S (space group Cmcm), P = 4 GPa
functional: rVV10
calculated VBM–CBM gap: 0.5 eV
experimental value: S (native sulfur, Fddd) at ambient pressure: band gap = 2.6 eV (approximate)

BaMg2As2 (space group C2/m)
functional: HSE12
calculated VBM–CBM gap: 1.9 eV